Calculated properties

[PBE0-D3(BJ)/SMD//B3LYP-D4 with no outer waters] aqueous conversion of [Y(HO2)3(H2O)3] (roughly capped square antiprismatic, singlet, ligand bound by 3 O and 3 OH, protonated at coordinated O ×3) to [Y(HO2)3(H2O)3] (dodecahedral, singlet, ligand bound by 3 O and 2 OH, protonated at O and coordinated O ×2), ligand, in any protonation state: peroxide (remark: not checked against measurements): standard free energy change ΔG° at 25 °C = 10.8 kJ/mol